First-principles data

Compound, System, Method, Integrated spin density summed over all As sites [electrons], Integrated spin density summed over all Ga sites [electrons], Integrated spin density summed over all Ti sites [electrons]
GaAs (gallium arsenide), "Ti on the Ga site (Ti_Ga), charge state 0, S = 1/2, approximately D_2d symmetry", DD-PBE0 on HSE06 geometries, -0.01, 0.06, 0.94